{"compound": "SnNbO4", "space_group": "Cm", "system": "(010) surface plane, against: water", "method": "band alignment in G0W0 (on r2SCAN's bands)", "conduction-band margin for H₂ generation at pH 7 from one-shot GW [eV]": -0.36, "depth of the G₀W₀ valence band maximum below the water oxidation level at pH 7 [eV]": 1.52, "minimum band-edge margin for straddling the water redox potentials at neutral pH at the G₀W₀ level [eV]": -0.36}
{"compound": "K3SbSe3", "space_group": "P2_13", "system": "(100) surface plane", "method": "band alignment in G0W0 (on r2SCAN's bands)", "remark": "about 0.7 eV less on a face of like energy", "conduction-band margin for H₂ generation at pH 7 from one-shot GW [eV]": 2.51}
{"compound": "Ba4In6O13", "space_group": "Iba2", "system": "(100) surface plane", "method": "band alignment in G0W0 (on r2SCAN's bands)", "conduction-band margin for H₂ generation at pH 7 from one-shot GW [eV]": -0.37, "depth of the G₀W₀ valence band maximum below the water oxidation level at pH 7 [eV]": 1.28, "limiting driving force for water splitting at pH 7 on the most stable surface (G0W0) [eV]": -0.37}
{"compound": "CaBiO3", "space_group": "P2_1/c", "system": "(010) surface plane", "method": "band alignment in G0W0 (on r2SCAN's bands)", "remark": "about 0.8 eV more on a face of like energy; the crystal distorts in a learned potential", "conduction-band margin for H₂ generation at pH 7 from one-shot GW [eV]": 0.19}
{"compound": "germanium diselenide", "space_group": "Fdd2", "system": "(010) surface plane, against: water", "method": "band alignment in G0W0 (on r2SCAN's bands)", "remark": "about 0.4 eV less on a face of like energy", "conduction-band margin for H₂ generation at pH 7 from one-shot GW [eV]": 0.08, "minimum band-edge margin for straddling the water redox potentials at neutral pH at the G₀W₀ level [eV]": 0.08}
{"compound": "Ba2Bi2O5", "space_group": "P2_1/c", "system": "(100) surface plane, against: water", "method": "band alignment in G0W0 (on r2SCAN's bands)", "conduction-band margin for H₂ generation at pH 7 from one-shot GW [eV]": 1.62, "depth of the G₀W₀ valence band maximum below the water oxidation level at pH 7 [eV]": 0.49, "minimum band-edge margin for straddling the water redox potentials at neutral pH at the G₀W₀ level [eV]": 0.49}